Computed values

According to RPBE, a trigonal CoAuSn₂(011̄2) slab (P3̄m1, no. 164) (NSP calculation) has a surface energy σ of 0.82 J/m2.
At the r²SCAN level, orthorhombic SrEr₂O₄ (Pnma, no. 62) shows a V/N of 14.2 Å3/atom.
At the r²SCAN level, a cubic Zr₄BN₃(100) slab (Pm3̄m, no. 221) shows a r2SCAN molecular adsorption energy of N₂ of -0.34 eV.
At the r²SCAN level, a triclinic HgCd₇Al₈Sb₈Te₈(134̄) slab (P1, no. 1) shows a surface energy σ of 0.41 J/m2.
According to r²SCAN, Bi8CoIn3Nb4O28 (P2) has a K_0 of 103 GPa.
According to HSE, monoclinic Y₂ZnO₄ (C2/m, no. 12) has a calculated smallest valence-to-conduction band separation at the same k-point of 4.63 eV and a calculated electronic band gap E_g with SOC included of 4.63 eV.
At the r²SCAN+rVV10 level, orthorhombic Cs₂AgNbS₄ (Fddd, no. 70) shows a calculated smallest valence-to-conduction band separation at the same k-point of 2.59 eV.
According to r²SCAN+rVV10, a tetragonal MgHgSi₂P₄(101) slab (I4̄, no. 82) (remark: may be polar) has a surface energy σ of 1.10 J/m2.